Calculated properties

According to r²SCAN, W solute at the (21-31) twin boundary in hexagonal close-packed Ru (substitutional at a Ru site 0.9 Å from the GB plane, one solute per 0.93 nm²) (remark: this method missed its lab check) has an E_seg relative to a substitutional site in bulk Ru (negative if bound) of -0.03 eV.